Computed values

## rhombohedral Ba4N2FCl (R-3m)
PBEsol results
remark: doubtful
direction-averaged optical dielectric constant: 5.339
directionally averaged long-wavelength refractive index: 2.311

## cubic Cs2RbIrH6 (Fm-3m)
r²SCAN+D3(BJ)-ATM results
direction-averaged optical dielectric constant: 3.403
directionally averaged long-wavelength refractive index: 1.845
birefringence Δn (ne − no): 0.000

## Cu2SiS2Te (Imm2)
r2SCAN results
remark: doubtful
direction-averaged optical dielectric constant: 8.925
directionally averaged long-wavelength refractive index: 2.987

## monoclinic indium(III) sulfide (C2/c)
PBEsol results
remark: doubtful
direction-averaged optical dielectric constant: 9.360
directionally averaged long-wavelength refractive index: 3.059
experiment: In2S3 (β, I41/amd): electronic permittivity 6.5 (300 K, n-type); In2S3 (γ, P-3m1): refractive index 3.06 (300 K, As-doped)

## monoclinic Sc2SiGeO7 (Cm), -2.25% (001) biaxial strain
AK13 results
direction-averaged optical dielectric constant: 3.373
directionally averaged long-wavelength refractive index: 1.837

## monoclinic Cd2SbAsS4Br2 (Cm)
r2SCAN results
direction-averaged optical dielectric constant: 7.330
directionally averaged long-wavelength refractive index: 2.707

## SiO2 (Ibam), -2.4% uniaxial strain along [100]
r²SCAN+D4 results
direction-averaged optical dielectric constant: 2.380
directionally averaged long-wavelength refractive index: 1.543
experiment: unstrained SiO2 (amorphous): electronic permittivity 2.13; unstrained SiO2 (quartz, P3121): refractive index 1.553 (at 589.3 nm, 293 K)

## trigonal CsNaZn2P2 (P-3m1)
PBEsol results
remark: doubtful
direction-averaged optical dielectric constant: 9.142
average lattice thermal conductivity at 300 K: 2.869 W m⁻¹ K⁻¹
κL (⊥ c, 300 K): 3.918 W m⁻¹ K⁻¹
lattice thermal conductivity κL along c at 300 K: 0.770 W m⁻¹ K⁻¹
isotropic average of the lattice thermal conductivity tensor at 300 K in the absence of isotopic disorder: 2.933 W m⁻¹ K⁻¹
directionally averaged long-wavelength refractive index: 3.023

## ScBi3As4O16 (P2)
PBEsol results
direction-averaged optical dielectric constant: 5.205
directionally averaged long-wavelength refractive index: 2.281

## monoclinic MgCu2SiTe3Se (Cm)
PBEsol results
remark: doubtful
direction-averaged optical dielectric constant: 10.70
directionally averaged long-wavelength refractive index: 3.271

## monoclinic GaSc2Al2N5 (C2)
PBEsol results
direction-averaged optical dielectric constant: 5.996
directionally averaged long-wavelength refractive index: 2.449

## tetragonal Ag2ZnSiS4 (I-42m)
PBEsol results
remark: doubtful
direction-averaged optical dielectric constant: 6.940
average lattice thermal conductivity at 300 K: 1.249 W m⁻¹ K⁻¹
κL (⊥ c, 300 K): 1.403 W m⁻¹ K⁻¹
lattice thermal conductivity κL along c at 300 K: 0.940 W m⁻¹ K⁻¹
isotropic average of the lattice thermal conductivity tensor at 300 K in the absence of isotopic disorder: 1.257 W m⁻¹ K⁻¹
directionally averaged long-wavelength refractive index: 2.635